crystal	symmetry	functional	result
Ba2MgF6	Fm-3m	DD-r2SCANH with spin-orbit coupling	excess of the smallest direct bandgap over the fundamental bandgap at the DD-r2SCANH level 0.00 eV
CsCrWN4	R-3m	r2SCAN meta-GGA	volume 21 Å^3/atom